Simulation summary

| crystal | case | method | remark | a_iso(²⁷Al) [MHz] | ²⁷Al dipolar hyperfine coupling b (A∥ = a_iso + 2b) [MHz] |
|---|---|---|---|---|---|
| wurtzite aluminium nitride | Sc–Zr complex (Sc_Al–Zr_Al), charge 0, spin 1/2, about C1 symmetry, nucleus: Al with 4 N at 1.88 to 1.89 Å, 3.2 Å from the atom with the most spin | PBEsol on HSE06 geometries | the isotropic part lacks core polarization | 19.4 | 0.69 |
| alpha-aluminum(III) oxide | interstitial Ru (Ru_i), charge +3, spin 1/2, about C1 symmetry, nucleus: Al with 6 O at 1.85 to 1.92 Å and 1 Ru at 2.26 Å, part of the defect, 2.26 Å from the atom with the most spin | HSE06 | the isotropic part lacks core polarization | -7.53 | 0.96 |